RPBE run on P on the Ti sublattice at the (011) twin in C54 TiSi₂, 0.88 solute atoms per nm², with a the shortest axis and c the longest (remark: not checked against measurements) finished: segregation energy at the most favorable site relative to the corresponding bulk TiSi₂ site, negative if segregating = -0.75 eV